First-principles data

formula & symmetry & case & method & remark & result \\
\hline
MgZnSb2O7 & C2 & - & r2SCAN-L & - & computed band gap E$_g$ 2.05 eV \\
Al2SbAs & P4/mmm & +2.4% uniaxial strain along [110] & DFT-HSE06 & without LO-TO splitting & top zone-centre optical mode 271 cm⁻¹ \\